| Compound | Symmetry | Method | Bulk modulus [GPa] |
|---|---|---|---|
| Hf3Os2Au2 | I4/mmm | r²SCAN | 208 |
| Ti$_{11}$Si$_{5}$ | Amm2 | r²SCAN | 135 |
| ScNiAl | Imma | r²SCAN | 122 |
| CoSn$_{8}$ | P$\bar{6}$2m | r2SCAN+rVV10 | 55 |
| FeGa$_{3}$O$_{6}$ | P2$_{1}$/m | r2SCAN+U | 176 |
| ZnAl3GeN5 | P1 | r²SCAN | 200 |
| L12 Ni3Ge | Pm-3m | r2SCAN+rVV10 | 223 |
| TaW2Mo5Ge4Si12 | P4/mmm | r²SCAN | 208 |
| TiWO$_{5}$ | C2/m | r2SCAN+rVV10 | 93 |
| Mn5Ge4O18 | C2/m | r²SCAN | 232 |
| Ti3W2C4N | Pmma | r²SCAN | 325 |
| V$_{4}$B$_{3}$N | Cmcm | r²SCAN | 277 |